DFT results

formula & symmetry & functional & formation energy [eV per atom] & expt. \\
\hline
La6Ge3I5 & C2/m & PBE & -1.26 & - \\
spinel In5AgS8 & - & r2SCAN & -0.72 & - \\
CoNi2 & Immm & r2SCAN & -0.01 & - \\
Fe2Mn4ZnO7 & C2/m, monoclinic & r²SCAN+U & -1.75 & - \\
Ac2Ba2RaSb2Se3 & R3m, rhombohedral & r²SCAN+rVV10 & -1.96 & - \\
LaCs2IO6 & P63mc, hexagonal & r²SCAN+rVV10 & -1.83 & - \\
Cs2KCoF6 & Fm-3m & r2SCAN & -2.79 & - \\
ThAg2F6 & P-62m, hexagonal & r²SCAN+rVV10 & -3.02 & - \\
Hf7Ge3O20 & Pban, orthorhombic & r2SCAN & -3.20 & - \\
chalcopyrite LiGaTe2 & I-42d & HSE06 & -0.76 & - \\
BS & R-3m, rhombohedral & PBE & -0.41 & - \\
Ag2Rh2Mg3Sm & P4/mmm, tetragonal & r2SCAN & -0.41 & - \\
ReCaN3 & C2/c, monoclinic & r2SCAN & -0.70 & - \\
CoBO3 & R-3c, rhombohedral & r²SCAN+U & -1.88 & - \\
Rh5MnTi2Sc2 & R-3m, rhombohedral & r2SCAN & -0.88 & - \\
PdCl2 & C2/m, monoclinic & HSE06+D3 & -0.64 & PdCl2 (phase not stated): formation enthalpy = -45.4 kcal/mol (298 K) \\
Cu2ZnSiS4 & Pmn21 & r²SCAN+rVV10 & -0.68 & - \\
CrMnCoO4 & Imma, orthorhombic & r²SCAN+U & -1.91 & - \\
Pt3La2Ge5 & P4/nmm, tetragonal & r2SCAN & -0.91 & - \\
InPO3 & P-43m & PBE & -1.69 & - \\
MnCrO5 & C2/c & r²SCAN+U & -1.55 & - \\
Au3CsS2 & P63/mmc, hexagonal & HSEsol & -0.48 & - \\
Ir2RhYB2 & Cmmm, orthorhombic & r2SCAN & -0.77 & - \\
cinnabar-type HgTe & - & r²SCAN+D4 & -0.16 & HgTe (F-43m): formation enthalpy = -33.9 kJ/mol (298 K) \\